formula, symmetry, functional, result
Sc₅Bi₄Te, I4/m, PBEsol + SOC, intraband plasma frequency Ωp 3.1 eV; root mean square electron velocity on the Fermi surface 0.53 ×10⁶ m/s; electron–phonon coupling-weighted log-average phonon energy ħω_log 14 meV; ħω̄_2 18 meV; λ⟨(ħω)²⟩ 65 meV²; phonon energy ħω where cumulative λ(ω) reaches λ/2 21 meV
Ni₂AuGe₄, R-3m, r2SCAN, plasma energy ħω_p along a 6.4 eV; ωp (E ∥ c) 4.1 eV
ZrAl3-type Pd3In, I4/mmm, r2SCAN, plasma energy ħω_p along a 3.3 eV; ωp (E ∥ c) 3.1 eV
LiTbCu₂P₂, P-3m1, r2SCAN, intraband plasma frequency Ωp 2.0 eV; root mean square electron velocity on the Fermi surface 0.64 ×10⁶ m/s; total DOS at the Fermi level (both spins) 0.05 per eV per atom; electron-phonon interaction constant λel-ph 0.12; transport e-ph coupling strength (λtr) 0.13; phonon energy at 50% of the integrated transport EPC strength λtr 15 meV
La₂Mg₄RuAg, Amm2, r2SCAN, intraband plasma frequency Ωp 3.1 eV; root mean square electron velocity on the Fermi surface 0.35 ×10⁶ m/s; total DOS at the Fermi level (both spins) 0.75 per eV per atom; electron-phonon interaction constant λel-ph 0.48; transport e-ph coupling strength (λtr) 0.49; phonon energy at 50% of the integrated transport EPC strength λtr 9.7 meV
Ni₃PdSi₄, P2₁/m, r2SCAN, intraband plasma frequency Ωp 5.0 eV; root mean square electron velocity on the Fermi surface 0.68 ×10⁶ m/s; electron–phonon coupling-weighted log-average phonon energy ħω_log 21 meV; ħω̄_2 26 meV; λ⟨(ħω)²⟩ 200 meV²; phonon energy ħω where cumulative λ(ω) reaches λ/2 20 meV
PtSnSi, R-3m, r2SCAN, intraband plasma frequency Ωp 7.1 eV; root mean square electron velocity on the Fermi surface 1.05 ×10⁶ m/s; total DOS at the Fermi level (both spins) 0.35 per eV per atom; electron-phonon interaction constant λel-ph 0.70; transport e-ph coupling strength (λtr) 0.72; phonon energy at 50% of the integrated transport EPC strength λtr 8.1 meV
BaCuIn₂Ge, I4mm, r2SCAN, intraband plasma frequency Ωp 4.2 eV; root mean square electron velocity on the Fermi surface 0.75 ×10⁶ m/s; total DOS at the Fermi level (both spins) 0.30 per eV per atom; electron-phonon interaction constant λel-ph 0.34; transport e-ph coupling strength (λtr) 0.32; phonon energy at 50% of the integrated transport EPC strength λtr 12 meV
La₂NiPt₃Si₄, P-4m2, r2SCAN, intraband plasma frequency Ωp 4.3 eV; root mean square electron velocity on the Fermi surface 0.46 ×10⁶ m/s; electron–phonon coupling-weighted log-average phonon energy ħω_log 10 meV; ħω̄_2 17 meV; λ⟨(ħω)²⟩ 260 meV²; phonon energy ħω where cumulative λ(ω) reaches λ/2 9.3 meV
Co₂PdTe₄, Fd-3m, PBEsol + SOC, intraband plasma frequency Ωp 2.4 eV; root mean square electron velocity on the Fermi surface 0.36 ×10⁶ m/s; total DOS at the Fermi level (both spins) 0.35 per eV per atom; electron-phonon interaction constant λel-ph 0.26; transport e-ph coupling strength (λtr) 0.26; phonon energy at 50% of the integrated transport EPC strength λtr 15 meV
CaCu₂Ge₂, I4/mmm, r2SCAN, plasma energy ħω_p along a 5.5 eV; ωp (E ∥ c) 6.9 eV
Mg₂AgAu₄Zn, P4/mmm, PBEsol + SOC, intraband plasma frequency Ωp 7.8 eV; root mean square electron velocity on the Fermi surface 1.16 ×10⁶ m/s; total DOS at the Fermi level (both spins) 0.28 per eV per atom; electron-phonon interaction constant λel-ph 0.36; transport e-ph coupling strength (λtr) 0.38; phonon energy at 50% of the integrated transport EPC strength λtr 7.5 meV
Sr5Zn3, P4/mmm, r2SCAN, plasma energy ħω_p along a 3.9 eV; ωp (E ∥ c) 3.6 eV
PrAuIn, P-62m, r2SCAN, plasma energy ħω_p along a 2.1 eV; ωp (E ∥ c) 4.4 eV
TaNbMn2, P4/mmm, r2SCAN, intraband plasma frequency Ωp 4.9 eV; root mean square electron velocity on the Fermi surface 0.71 ×10⁶ m/s; electron–phonon coupling-weighted log-average phonon energy ħω_log 25 meV; ħω̄_2 29 meV; λ⟨(ħω)²⟩ 110 meV²; phonon energy ħω where cumulative λ(ω) reaches λ/2 30 meV
Sc3GeN, Cmcm, r2SCAN, intraband plasma frequency Ωp 3.4 eV; root mean square electron velocity on the Fermi surface 0.38 ×10⁶ m/s; total DOS at the Fermi level (both spins) 0.52 per eV per atom; electron-phonon interaction constant λel-ph 0.31; transport e-ph coupling strength (λtr) 0.49; phonon energy at 50% of the integrated transport EPC strength λtr 18 meV